Simulation summary

1. orthorhombic Ir2Mo (#62): r2SCAN+SOC average DOS within approximately ±0.4 eV of the Fermi level 0.513 states/eV per atom
2. orthorhombic ZnCu14Ge (#38), neutral copper vacancy (site 3 of 7), periodic cell with 48 atoms: DFT (r2SCAN) average DOS within approximately ±0.4 eV of the Fermi level 0.293 states/eV per atom
3. tetragonal In2Cu4TiMg (#123): DFT (r2SCAN) average DOS within approximately ±0.4 eV of the Fermi level 0.338 states/eV per atom
4. monoclinic Sn6Ni5Mg4 (#8), neutral magnesium vacancy (site 3 of 4), periodic cell with 45 atoms: hybrid DFT (HSE06) average DOS within approximately ±0.4 eV of the Fermi level 0.371 states/eV per atom
5. HfTa2AlC2 (P63/mmc): DFT (r2SCAN) average DOS within approximately ±0.4 eV of the Fermi level 0.266 states/eV per atom
6. monoclinic Ag3Pt5 (#12): DFT (PBEsol) average DOS within approximately ±0.4 eV of the Fermi level 0.935 states/eV per atom
7. tetragonal Al3Co3NbTa (#99): DFT (PBEsol) average DOS within approximately ±0.4 eV of the Fermi level 0.827 states/eV per atom
8. tetragonal Rh4YSi2 (#136): r2SCAN+SOC average DOS within approximately ±0.4 eV of the Fermi level 0.597 states/eV per atom